Simulation summary

compound; symmetry; method; result
Na2CdSiSe4; I-4; r2SCAN; mean electron mass 0.25 m_e
AgCuAl2Se4; I-42m, No. 121; r2SCAN; volume 23.0 Å³/atom